crystal  space group  case  method  remark  result
ZnCu2SiS2Se2  C2  -  DFT (PBEsol)  doubtful  static dielectric constant κ 11.1
PtCaBa  P4/nmm  (100)-oriented surface, 4.7 Å film  HSE03  doubtful: it includes the strain energy of another functional's geometry  surface energy γ 0.26 J/m^2
Mn2WSi  P4/mmm  neutral tungsten vacancy defect, 32-atom cell  DFT (PBEsol)  doubtful  total magnetization of the cell 5.994 Bohr magnetons
Sr2P  Fd-3m  (001)-oriented surface, 12.5 Å film  optB88-vdW  -  density of states N(E) averaged over approximately E_F ± 0.2 eV 0.484 states/eV per atom
InTi3S6  R-3  neutral interstitial titanium, 40-atom cell  rMS-RPBEl  -  density of states N(E) averaged over approximately E_F ± 0.4 eV 0.440 states/eV per atom
HgZnSSe  P2221  (110) surface, 16.3 Å film  DFT (PBEsol)  -  calculated direct gap E_g,dir 0.854 eV
Ni2ScSb  Fm-3m  (110)-oriented surface, 8.7 Å film  DFT (PBEsol)  -  surface energy γ 1.23 J/m^2
HgMg3Te4  P-43m  selenium substitutional on tellurium, 1 in 16  HSE06 hybrid DFT  -  substitution energy E_sub -0.51 eV
CaNi2Cu4  I4/mmm  -  DFT (PBEsol)  -  elastic modulus C33 247.3 GPa; elastic modulus C44 50.22 GPa; Hill-averaged Poisson ratio 0.323; longitudinal sound velocity v_l (polycrystalline) 5.166 km/s; S-wave velocity of the polycrystalline material 2.642 km/s; Θ_D (elastic) 374.1 K
Ge3Ga2Si31  Cm  close pair  r2SCAN meta-GGA  doubtful  defect–defect interaction energy (negative if attractive) 0.067 eV
Ca8Sr4Ba  C2/m  (100)-oriented surface, 12.6 Å film  DFT (PBEsol)  -  ⟨d_NN⟩ 3.824 Å; geometric slab thickness excluding atomic radii 12.08 Å; shortest interatomic contact 3.690 Å
haradaite (VSrSi2O7)  -  nitrogen substitutional on oxygen (site 4 of 4), 1 in 28  HSE06 hybrid DFT  doubtful  calculated largest E_g near the Fermi energy 3.178 eV
SnSiGe2Se8  C2  -  BEEF-vdW  doubtful  hole eff. mass (directional harmonic avg.) 0.623 m0
Ag2Au  Immm  (100)-oriented surface, 7.1 Å film  WC  doubtful  density of states N(E) averaged over approximately E_F ± 0.2 eV 0.400 states/eV per atom
A15 CoV3  -  -  optB86b-vdW  -  density of states N(E) averaged over approximately E_F ± 0.4 eV 1.076 states/eV per atom
magnesium telluride (MgTe)  R-3m  cadmium substitutional on magnesium, 1 in 14  r2SCAN-L  doubtful: it includes the strain energy of another functional's geometry  substitution energy E_sub 1.00 eV